Computed values

Within r2SCAN ΔSCF on r2SCAN+rVV10 geometries, a surface Mo atom (bonded to 2 O and 10 Mo, and to Ru of the adsorbate; 1.2 Å below the adsorbate-free surface's top heavy atom) beside reacted (benzene)(1,3-cyclohexadiene)ruthenium (split into C6H8Ru (on Mo and O) and C6H6 (with no bond to the surface)) on Mo(110), with half a layer of O in threefold hollows (2×1) (coverage 0.89 per nm²) (remark: its lab check passed, but had no case like this; other products may be lower) is found to have a core-level Mo 3d5/2 binding energy (from the Fermi level, calibrated to one measured line) of 228.23 eV, a core-level Mo 3d5/2 binding-energy shift (relative to the substrate's own line) of 0.34 eV, an initial-state part of the Mo 3d5/2 shift (relative to the substrate's own line) of 0.31 eV and a final-state (screening) part of the Mo 3d5/2 shift (relative to the substrate's own line) of 0.03 eV.